Relaxed structures from a DFT study of CH3CHI adsorbed on Ru(0001) precovered with 1.3 dmbd per nm²

They can include metastable forms and reference structures, such as a clean host or a free molecule. Learned potentials proposed many of the starting structures, and made any amorphous part.

A slab (C14H24IRu100), relaxed in rev-vdW-DF2 with the first 50 atoms held:
139
Lattice="13.5531 0 0 -6.7765 11.7373 0 0 0 25" pbc="T T F"
Ru 0 1.565 6
Ru 2.711 1.565 6
Ru 5.421 1.565 6
Ru 8.132 1.565 6
Ru 10.842 1.565 6
Ru -1.355 3.912 6
Ru 1.355 3.912 6
Ru 4.066 3.912 6
Ru 6.777 3.912 6
Ru 9.487 3.912 6
Ru -2.711 6.26 6
Ru 0 6.26 6
Ru 2.711 6.26 6
Ru 5.421 6.26 6
Ru 8.132 6.26 6
Ru -4.066 8.607 6
Ru -1.355 8.607 6
Ru 1.355 8.607 6
Ru 4.066 8.607 6
Ru 6.776 8.607 6
Ru -5.421 10.955 6
Ru -2.711 10.955 6
Ru 0 10.955 6
Ru 2.711 10.955 6
Ru 5.421 10.955 6
Ru 1.355 0.782 8.138
Ru 4.066 0.782 8.138
Ru 6.777 0.782 8.138
Ru 9.487 0.782 8.138
Ru 12.198 0.782 8.138
Ru 0 3.13 8.138
Ru 2.711 3.13 8.138
Ru 5.421 3.13 8.138
Ru 8.132 3.13 8.138
Ru 10.843 3.13 8.138
Ru -1.355 5.477 8.138
Ru 1.355 5.477 8.138
Ru 4.066 5.477 8.138
Ru 6.777 5.477 8.138
Ru 9.487 5.477 8.138
Ru -2.711 7.825 8.138
Ru 0 7.825 8.138
Ru 2.711 7.825 8.138
Ru 5.421 7.825 8.138
Ru 8.132 7.825 8.138
Ru -4.066 10.172 8.138
Ru -1.355 10.172 8.138
Ru 1.355 10.172 8.138
Ru 4.066 10.172 8.138
Ru 6.777 10.172 8.138
Ru -0.009 1.568 10.274
Ru 2.706 1.575 10.265
Ru 5.428 1.567 10.259
Ru 8.137 1.565 10.274
Ru 10.84 1.566 10.268
Ru -1.358 3.91 10.283
Ru 1.354 3.913 10.275
Ru 4.066 3.915 10.277
Ru 6.777 3.906 10.294
Ru 9.479 3.912 10.264
Ru -2.709 6.261 10.288
Ru 0.004 6.258 10.281
Ru 2.705 6.26 10.275
Ru 5.42 6.266 10.276
Ru 8.132 6.269 10.279
Ru -4.069 8.614 10.267
Ru -1.358 8.609 10.261
Ru 1.353 8.609 10.271
Ru 4.064 8.605 10.264
Ru 6.782 8.607 10.267
Ru -2.706 10.95 10.268
Ru -0.01 10.942 10.285
Ru -5.418 10.957 10.268
Ru 2.708 10.953 10.284
Ru 5.423 10.962 10.276
Ru 9.487 0.738 12.331
Ru 4.044 0.815 12.322
Ru 6.791 0.773 12.316
Ru 12.214 0.758 12.329
Ru 0.044 3.111 12.33
Ru 5.412 3.079 12.335
Ru 2.681 3.167 12.329
Ru 1.348 5.478 12.339
Ru 9.494 5.518 12.342
Ru -2.711 7.821 12.33
Ru 0.026 7.802 12.324
Ru 2.687 7.85 12.332
Ru 8.12 7.829 12.328
Ru 5.436 7.887 12.33
Ru 1.379 10.167 12.334
Ru 4.076 10.171 12.337
Ru 6.738 10.165 12.329
Ru 1.337 0.81 12.353
Ru 8.117 3.13 12.403
Ru 10.862 3.127 12.43
Ru -1.334 5.495 12.356
Ru 4.049 5.489 12.378
Ru 6.767 5.511 12.36
Ru -4.071 10.185 12.405
Ru -1.323 10.174 12.429
C 10.826 4.654 14.131
C -3.947 11.681 14.111
H 3.723 0.621 14.303
H 5.269 2.832 14.301
H 9.911 5.271 14.376
H 1.932 0.452 14.532
H -1.831 5.213 14.497
C -3.779 10.29 14.543
C 8.253 3.242 14.57
C 10.791 3.258 14.592
H -2.976 7.585 14.578
C -2.429 9.722 14.613
C -1.229 10.501 14.599
C 9.524 2.574 14.686
I 5.304 5.967 14.736
H 8.215 4.306 14.834
H -1.28 11.57 14.832
H 10.292 0.52 14.929
H 7.415 2.679 14.994
H 3.659 3.191 15.005
H -0.338 10.013 15.005
H 8.531 0.702 15.139
H -0.654 3.268 15.066
H -1.285 7.939 15.083
C -2.319 8.304 15.126
H 12.147 1.67 15.23
H 8.574 8.604 15.247
H -5.841 10.147 15.164
C 9.502 1.192 15.299
C -1.576 2.747 15.376
C 4.702 3.088 15.353
C -4.87 9.688 15.402
H 4.824 2.162 15.941
C 5.242 4.244 16.003
H -2.665 8.26 16.177
H 9.648 1.297 16.392
H 11.829 2.927 16.459
H -4.657 9.862 16.476
H 6.181 4.186 16.562

A slab (C14H24IRu100), relaxed in rev-vdW-DF2 with the first 50 atoms held:
139
Lattice="13.5531 0 0 -6.7765 11.7373 0 0 0 25" pbc="T T F"
Ru 0 1.565 6
Ru 2.711 1.565 6
Ru 5.421 1.565 6
Ru 8.132 1.565 6
Ru 10.842 1.565 6
Ru -1.355 3.912 6
Ru 1.355 3.912 6
Ru 4.066 3.912 6
Ru 6.777 3.912 6
Ru 9.487 3.912 6
Ru -2.711 6.26 6
Ru 0 6.26 6
Ru 2.711 6.26 6
Ru 5.421 6.26 6
Ru 8.132 6.26 6
Ru -4.066 8.607 6
Ru -1.355 8.607 6
Ru 1.355 8.607 6
Ru 4.066 8.607 6
Ru 6.776 8.607 6
Ru -5.421 10.955 6
Ru -2.711 10.955 6
Ru 0 10.955 6
Ru 2.711 10.955 6
Ru 5.421 10.955 6
Ru 1.355 0.782 8.138
Ru 4.066 0.782 8.138
Ru 6.777 0.782 8.138
Ru 9.487 0.782 8.138
Ru 12.198 0.782 8.138
Ru 0 3.13 8.138
Ru 2.711 3.13 8.138
Ru 5.421 3.13 8.138
Ru 8.132 3.13 8.138
Ru 10.843 3.13 8.138
Ru -1.355 5.477 8.138
Ru 1.355 5.477 8.138
Ru 4.066 5.477 8.138
Ru 6.777 5.477 8.138
Ru 9.487 5.477 8.138
Ru -2.711 7.825 8.138
Ru 0 7.825 8.138
Ru 2.711 7.825 8.138
Ru 5.421 7.825 8.138
Ru 8.132 7.825 8.138
Ru -4.066 10.172 8.138
Ru -1.355 10.172 8.138
Ru 1.355 10.172 8.138
Ru 4.066 10.172 8.138
Ru 6.777 10.172 8.138
Ru 9.482 3.914 10.238
Ru -4.069 8.609 10.237
Ru 0.012 10.96 10.249
Ru 5.422 1.55 10.268
Ru 0.012 1.571 10.273
Ru 2.713 1.562 10.276
Ru 8.138 1.561 10.281
Ru 10.843 1.576 10.28
Ru -1.359 3.907 10.28
Ru 1.359 3.914 10.284
Ru 4.064 3.909 10.276
Ru 6.757 3.915 10.279
Ru 0.002 6.248 10.278
Ru -2.707 6.263 10.278
Ru 2.708 6.256 10.27
Ru 5.419 6.266 10.272
Ru 8.144 6.267 10.276
Ru -1.367 8.601 10.277
Ru 1.359 8.605 10.279
Ru 4.066 8.604 10.278
Ru 6.782 8.602 10.27
Ru -5.427 10.97 10.262
Ru -2.703 10.952 10.282
Ru 2.711 10.953 10.261
Ru 5.421 10.953 10.273
Ru 1.368 0.788 12.336
Ru 4.069 0.781 12.329
Ru 6.766 0.774 12.324
Ru 0.025 3.142 12.339
Ru 2.692 3.111 12.335
Ru 5.426 3.069 12.335
Ru 8.108 3.127 12.334
Ru -1.318 5.466 12.332
Ru 1.346 5.465 12.337
Ru 9.502 5.474 12.342
Ru 2.732 7.821 12.326
Ru 8.133 7.822 12.34
Ru 5.435 7.888 12.327
Ru 4.063 10.14 12.341
Ru -4.09 10.204 12.346
Ru 1.37 10.168 12.333
Ru 6.775 10.162 12.32
Ru 9.516 0.787 12.449
Ru 12.239 0.754 12.351
Ru 10.839 3.165 12.443
Ru 4.054 5.482 12.389
Ru 6.769 5.506 12.351
Ru 0.047 7.805 12.352
Ru -1.327 10.153 12.441
Ru -2.735 7.813 12.453
C 9.459 3.709 14.104
C -3.874 8.755 14.117
C -0.181 9.232 14.137
C 10.881 0.267 14.15
H 8.367 3.346 14.234
H -4.112 9.883 14.238
H 11.979 0.611 14.261
H 5.605 2.787 14.261
H 0.054 8.108 14.262
C 9.919 1.294 14.518
C 10.442 2.706 14.506
C -2.512 8.42 14.514
C -1.548 9.577 14.507
H 9.527 4.712 14.577
H -4.7 8.193 14.599
H 0.636 9.795 14.627
H 4.013 11.018 14.642
I 5.414 5.929 14.733
H 4.02 3.04 15.099
H 7.958 1.584 15.428
C 5.09 3.007 15.353
H -1.732 4.119 15.402
H -1.323 6.85 15.45
H -2.756 11.141 15.428
H -1.012 11.476 15.393
C 8.857 0.959 15.546
H -1.171 2.438 15.458
C 11.49 3.079 15.534
H -3.078 6.574 15.497
C -1.761 10.68 15.523
H 1.772 11.644 15.466
C -2.298 7.347 15.562
H 5.324 2.082 15.905
C 5.622 4.187 15.961
H 6.633 4.187 16.387
H 9.252 1.122 16.568
H 11.08 2.97 16.557
H -2.34 7.789 16.576
H -1.666 10.28 16.551

A slab (C14H24IRu100), relaxed in rev-vdW-DF2 with the first 50 atoms held:
139
Lattice="13.5531 0 0 -6.7765 11.7373 0 0 0 25" pbc="T T F"
Ru 0 1.565 6
Ru 2.711 1.565 6
Ru 5.421 1.565 6
Ru 8.132 1.565 6
Ru 10.842 1.565 6
Ru -1.355 3.912 6
Ru 1.355 3.912 6
Ru 4.066 3.912 6
Ru 6.777 3.912 6
Ru 9.487 3.912 6
Ru -2.711 6.26 6
Ru 0 6.26 6
Ru 2.711 6.26 6
Ru 5.421 6.26 6
Ru 8.132 6.26 6
Ru -4.066 8.607 6
Ru -1.355 8.607 6
Ru 1.355 8.607 6
Ru 4.066 8.607 6
Ru 6.776 8.607 6
Ru -5.421 10.955 6
Ru -2.711 10.955 6
Ru 0 10.955 6
Ru 2.711 10.955 6
Ru 5.421 10.955 6
Ru 1.355 0.782 8.138
Ru 4.066 0.782 8.138
Ru 6.777 0.782 8.138
Ru 9.487 0.782 8.138
Ru 12.198 0.782 8.138
Ru 0 3.13 8.138
Ru 2.711 3.13 8.138
Ru 5.421 3.13 8.138
Ru 8.132 3.13 8.138
Ru 10.843 3.13 8.138
Ru -1.355 5.477 8.138
Ru 1.355 5.477 8.138
Ru 4.066 5.477 8.138
Ru 6.777 5.477 8.138
Ru 9.487 5.477 8.138
Ru -2.711 7.825 8.138
Ru 0 7.825 8.138
Ru 2.711 7.825 8.138
Ru 5.421 7.825 8.138
Ru 8.132 7.825 8.138
Ru -4.066 10.172 8.138
Ru -1.355 10.172 8.138
Ru 1.355 10.172 8.138
Ru 4.066 10.172 8.138
Ru 6.777 10.172 8.138
Ru 0.001 1.563 10.231
Ru 9.485 3.912 10.249
Ru 2.71 1.564 10.284
Ru 5.417 1.572 10.268
Ru 8.14 1.58 10.273
Ru 10.842 1.571 10.291
Ru -1.345 3.903 10.282
Ru 1.35 3.912 10.271
Ru 4.071 3.917 10.287
Ru 6.776 3.919 10.285
Ru -2.711 6.264 10.271
Ru 0.01 6.26 10.282
Ru 2.713 6.261 10.276
Ru 5.422 6.254 10.267
Ru 8.131 6.263 10.279
Ru -4.067 8.609 10.273
Ru -1.348 8.61 10.258
Ru 1.351 8.612 10.277
Ru 4.058 8.619 10.269
Ru 6.776 8.606 10.277
Ru -2.696 10.944 10.281
Ru 5.418 10.944 10.27
Ru -5.414 10.96 10.274
Ru -0.006 10.952 10.267
Ru 2.709 10.956 10.276
Ru 12.184 0.748 12.344
Ru 4.041 0.802 12.326
Ru 6.799 0.838 12.338
Ru 9.488 0.796 12.349
Ru 2.743 3.143 12.338
Ru 5.421 3.124 12.342
Ru 8.126 3.161 12.334
Ru 6.781 5.438 12.35
Ru -1.366 5.514 12.346
Ru 1.391 5.487 12.332
Ru 4.046 5.455 12.345
Ru 9.476 5.497 12.333
Ru -2.741 7.841 12.319
Ru 0.011 7.788 12.334
Ru 2.708 7.808 12.323
Ru 8.176 7.833 12.329
Ru 6.794 10.144 12.35
Ru -4.071 10.18 12.325
Ru 4.095 10.166 12.326
Ru 1.391 0.779 12.352
Ru 0.031 3.11 12.434
Ru 5.403 7.827 12.355
Ru -1.379 10.173 12.434
Ru 1.356 10.195 12.405
Ru 10.857 3.149 12.459
C -0.166 1.633 14.085
C 1.218 11.671 14.126
H 12.529 0.863 14.224
C -2.445 4.579 14.156
H 7.114 0.628 14.325
H -1.591 5.35 14.255
H 6.79 9.952 14.259
H 8.899 0.425 14.545
C -0.547 2.982 14.501
C 11.519 3.232 14.524
C 1.042 10.278 14.546
H 0.748 1.199 14.551
H 0.211 7.57 14.633
C -0.312 9.72 14.626
C -1.501 10.513 14.604
H 10.213 4.995 14.655
H -1.445 11.582 14.825
I 5.742 6.929 14.892
H -2.4 10.037 15.004
H -1.477 7.959 15.106
H 3.109 10.11 15.132
C -0.438 8.311 15.158
H 2.226 8.578 15.246
H 8.05 9.171 15.287
H 1.368 3.458 15.399
C 7.054 9.615 15.432
C 2.135 9.665 15.394
H 10.857 1.409 15.517
H 9.633 2.705 15.458
C 0.302 3.698 15.53
H 0.2 4.792 15.451
C 10.708 2.499 15.573
H 7.12 10.588 15.944
C 6.05 8.76 15.969
H -0.113 8.284 16.215
H 5.066 9.172 16.217
H 1.946 9.851 16.469
H 11.013 2.826 16.585
H -0.002 3.403 16.552

A slab (C14H24IRu100), relaxed in rev-vdW-DF2 with the first 50 atoms held:
139
Lattice="13.5531 0 0 -6.7765 11.7373 0 0 0 25" pbc="T T F"
Ru 0 1.565 6
Ru 2.711 1.565 6
Ru 5.421 1.565 6
Ru 8.132 1.565 6
Ru 10.842 1.565 6
Ru -1.355 3.912 6
Ru 1.355 3.912 6
Ru 4.066 3.912 6
Ru 6.777 3.912 6
Ru 9.487 3.912 6
Ru -2.711 6.26 6
Ru 0 6.26 6
Ru 2.711 6.26 6
Ru 5.421 6.26 6
Ru 8.132 6.26 6
Ru -4.066 8.607 6
Ru -1.355 8.607 6
Ru 1.355 8.607 6
Ru 4.066 8.607 6
Ru 6.776 8.607 6
Ru -5.421 10.955 6
Ru -2.711 10.955 6
Ru 0 10.955 6
Ru 2.711 10.955 6
Ru 5.421 10.955 6
Ru 1.355 0.782 8.138
Ru 4.066 0.782 8.138
Ru 6.777 0.782 8.138
Ru 9.487 0.782 8.138
Ru 12.198 0.782 8.138
Ru 0 3.13 8.138
Ru 2.711 3.13 8.138
Ru 5.421 3.13 8.138
Ru 8.132 3.13 8.138
Ru 10.843 3.13 8.138
Ru -1.355 5.477 8.138
Ru 1.355 5.477 8.138
Ru 4.066 5.477 8.138
Ru 6.777 5.477 8.138
Ru 9.487 5.477 8.138
Ru -2.711 7.825 8.138
Ru 0 7.825 8.138
Ru 2.711 7.825 8.138
Ru 5.421 7.825 8.138
Ru 8.132 7.825 8.138
Ru -4.066 10.172 8.138
Ru -1.355 10.172 8.138
Ru 1.355 10.172 8.138
Ru 4.066 10.172 8.138
Ru 6.777 10.172 8.138
Ru 5.416 1.566 10.25
Ru 1.359 3.91 10.236
Ru 5.431 6.261 10.238
Ru 2.711 10.957 10.228
Ru 0.002 1.569 10.281
Ru 2.716 1.552 10.274
Ru 8.144 1.556 10.283
Ru 10.837 1.565 10.275
Ru -1.355 3.912 10.284
Ru 4.064 3.918 10.292
Ru 6.768 3.926 10.267
Ru 9.5 3.911 10.278
Ru 2.7 6.248 10.281
Ru -2.713 6.263 10.278
Ru 0.003 6.261 10.271
Ru 8.133 6.26 10.27
Ru -4.062 8.605 10.279
Ru -1.35 8.608 10.275
Ru 1.343 8.598 10.271
Ru 4.069 8.613 10.28
Ru 6.777 8.614 10.276
Ru -5.423 10.952 10.279
Ru -2.705 10.963 10.275
Ru 0.002 10.966 10.286
Ru 5.423 10.959 10.278
Ru 1.36 0.738 12.335
Ru 4.052 0.76 12.335
Ru 12.233 0.8 12.333
Ru 2.732 3.09 12.346
Ru 5.418 3.14 12.331
Ru 10.872 3.135 12.333
Ru 8.117 3.155 12.336
Ru -1.367 5.475 12.328
Ru 6.742 5.472 12.319
Ru 0.003 7.836 12.326
Ru 2.719 7.829 12.338
Ru 5.424 7.847 12.321
Ru -2.665 7.862 12.342
Ru 1.332 10.144 12.339
Ru -4.066 10.197 12.334
Ru -1.362 10.179 12.332
Ru 4.104 10.198 12.344
Ru 6.766 10.183 12.338
Ru 9.514 0.764 12.438
Ru -0.031 3.128 12.357
Ru 1.326 5.462 12.445
Ru 9.491 5.469 12.381
Ru 8.128 7.84 12.364
Ru 6.792 0.819 12.459
Ru 4.066 5.502 12.462
C 1.539 3.973 14.084
C 2.543 11.025 14.086
C 7.038 2.224 14.172
H 2.4 3.2 14.217
C 3.815 6.92 14.164
H 1.686 10.255 14.222
H 7.893 2.989 14.263
H 2.951 7.68 14.259
H -2.588 8.208 14.258
C 8.934 0.631 14.507
C 7.447 0.875 14.528
C 1.927 5.316 14.508
C 3.413 5.568 14.524
H 3.458 10.591 14.549
H 0.634 3.533 14.56
H 6.145 2.638 14.669
I 8.382 6.406 14.727
H 4.703 7.347 14.663
H -2.003 6.721 15.127
H 5.549 0.342 15.432
H 10.846 1.108 15.408
H 5.304 5.036 15.444
C -2.517 7.665 15.353
H -0.035 10.765 15.445
C 6.62 0.117 15.546
C 9.781 1.353 15.534
H 9.682 2.446 15.451
H 4.085 3.738 15.494
H 0.033 5.731 15.468
H 1.147 7.115 15.459
C 4.231 4.827 15.562
C 1.09 6.019 15.556
H -1.847 8.357 15.89
C -3.809 7.537 15.96
H -4.344 8.44 16.279
H 6.929 0.4 16.571
H 9.473 1.061 16.557
H 3.93 5.143 16.58
H 1.438 5.749 16.572
